DFT results

- a single H adatom on bare InAs(110): r2SCAN+rVV10 adatom–As bond length (shortest) at the most stable site 1.51 Å, adatom z coordinate at its ground-state site, with the clean surface's topmost atom at z = 0 0.73 Å, Bader charge at the lowest-energy site -0.22 e, magnitude of the adatom's Hirshfeld magnetic moment (spin only) at the lowest-energy site 0.00 μ_B